DFT results

With r²SCAN, we obtain for S replacing O in α-quartz SiO2 (charge +2, atom: Si with 3 O at 1.58 to 1.59 Å and 1 S at 2.35 Å, 1.8 Å from the defect) (remark: metastable, as the same atoms form a lower defect) a Si Bader charge q (ground state) of 3.11 e and a Si Bader charge variation ΔQ with respect to the perfect lattice of -0.12 e.

With r²SCAN on r²SCAN+rVV10 geometries, we obtain for a surface Si atom (bonded to 3 Si, and to F of the adsorbate; 0.3 Å below the adsorbate-free surface's top heavy atom) beside reacted HF (split into F (on Si) and H (on Si)) on pristine p(2×2)-reconstructed Si(100) with buckled dimers (surface coverage 0.85 nm⁻²) (remark: other products may be lower) a ground-state QTAIM charge of Si of 0.90 e and a Bader atomic charge q(Si) in the core-hole final state, hole charge counted of -0.24 e.